Simulation summary

| Compound | Symmetry | Case | Method | Remark | Result |
|---|---|---|---|---|---|
| Mg3Ir2PdIn3 | - | (10-10) film, about 13 Å thick (on the ordered crystal's own axes), with Hg for the outermost In | LDA | - | density of electronic states g(E) within roughly 0.2 eV on either side of the Fermi level 0.451 states/eV per atom |
| SrN | C2/m | (001) surface, 13.3 Å film | HSE | - | density of electronic states g(E) within roughly 0.2 eV on either side of the Fermi level 0.364 states/eV per atom |
| AgIn₄ (0 0 1) | I4/m | slab thickness = 9.8 Å | GGA-PBEsol | doubtful: the cells may differ in a second way, such as a distortion that only some of them made, so their differences needn't come from the stated change | density of electronic states g(E) within roughly 0.2 eV on either side of the Fermi level 0.373 states/eV per atom |
| Ti₆Ga₂As | P6̄2m | - | r²SCAN | - | density of electronic states g(E) within roughly 0.2 eV on either side of the Fermi level 0.734 states/eV per atom |
| NbIr | P4/mmm | - | rVV10 | - | density of electronic states g(E) within roughly 0.2 eV on either side of the Fermi level 0.806 states/eV per atom; average Fermi velocity 6.253 10⁵ m/s |
| Ca2PtAu | P21/m | (110) surface, 10.2 Å film | r2SCAN+SOC | - | density of electronic states g(E) within roughly 0.2 eV on either side of the Fermi level 0.372 states/eV per atom |
| Ca₄ZnAl (1 1 0) | P4/mmm | slab thickness = 7.8 Å | HSE | doubtful | density of electronic states g(E) within roughly 0.2 eV on either side of the Fermi level 0.581 states/eV per atom |
| IrPt8 | I4/mmm | (100) surface, 8.3 Å film | r2SCAN+SOC | - | density of electronic states g(E) within roughly 0.2 eV on either side of the Fermi level 1.601 states/eV per atom |
| SrNiGe₂ (112̄0) | R3̄m | slab thickness = 8.0 Å | BEEF-vdW | - | density of electronic states g(E) within roughly 0.2 eV on either side of the Fermi level 0.587 states/eV per atom |
| FeCo2Pt5Ni2 | P4/mmm | (110) surface, 3.8 Å film | r²SCAN | - | density of electronic states g(E) within roughly 0.2 eV on either side of the Fermi level 0.860 states/eV per atom; near-EF spin polarization -62.06 %; maximum local spin moment 3.473 μB |
| Ti₃GaC (1 1 0) | C2/m | slab thickness = 5.9 Å | HSE | - | density of electronic states g(E) within roughly 0.2 eV on either side of the Fermi level 0.422 states/eV per atom |
| MnFe₃Co | Imm2 | - | r²SCAN | - | density of electronic states g(E) within roughly 0.2 eV on either side of the Fermi level 0.860 states/eV per atom; near-EF spin polarization -38.40 %; maximum local spin moment 3.002 μB |
| La₃Bi₂Te | P3̄m1 | - | r²SCAN | - | density of electronic states g(E) within roughly 0.2 eV on either side of the Fermi level 0.400 states/eV per atom |
| Ta4VMo | - | (110) film, about 9 Å thick, with Nb for the outermost V | TM | - | density of electronic states g(E) within roughly 0.2 eV on either side of the Fermi level 1.058 states/eV per atom |
| YRhPO (1 0 0) | P4/nmm | slab thickness = 5.9 Å | GGA-PBEsol | - | density of electronic states g(E) within roughly 0.2 eV on either side of the Fermi level 0.526 states/eV per atom |
| IrPt₃ (1 0 0) | P4/nmm | slab thickness = 8.2 Å | HSE | - | density of electronic states g(E) within roughly 0.2 eV on either side of the Fermi level 1.118 states/eV per atom |